Within DFT (LDA), a 2D sheet of CuC2N2S2 is found to have a density of states within about 0.4 eV of the Fermi level of 0.260 states/eV per atom. TaW3S8 (Pmm2) was studied in revPBE, where its density of states within about 0.4 eV of the Fermi level equals 0.216 states/eV per atom. A neutral Se vacancy in Hf2S3Se (P3m1) (24-atom cell) was studied in DFT (LDA) (remark: doubtful), where its density of states within about 0.4 eV of the Fermi level equals 0.318 states/eV per atom. α-tin was studied in DFT-PBE, where its density of states within about 0.4 eV of the Fermi level equals 0.104 states/eV per atom. Within DFT-PBE, Mo3CP2 (R32) is found to have a density of states within about 0.4 eV of the Fermi level of 0.428 states/eV per atom. A neutral P vacancy in Hf2Nb2C2PN (I4/mmm) (32-atom cell) was studied in DFT (r2SCAN), where its density of states within about 0.4 eV of the Fermi level equals 0.372 states/eV per atom. Within DFT-PBEsol, substitutional Sc on the Hf site in ordered Hf0.5Zr0.5Al3 (I4mm) (20% Sc-doped) is found to have a density of states within about 0.4 eV of the Fermi level of 0.282 states/eV per atom. Substitutional B on the Ni site in Co3NiAl4 (Im-3m) (1/4 substitution) was studied in DFT-PBE, where its density of states within about 0.4 eV of the Fermi level equals 0.514 states/eV per atom, its spin polarisation near the Fermi level equals 10.89 %, its net spin moment of the cell equals 3.48 μB and its largest spin moment on one atom equals 0.315 μB.